HSEsol predicts that a neutral Mg vacancy (V_Mg) (site 2 of 3) in Sr₂Mg₄Sn₃Bi (P4̄m2) (30 atoms/cell) (remark: doubtful) has a density of states N(E) averaged over approximately EF ± 0.4 eV of 0.244 states/eV per atom.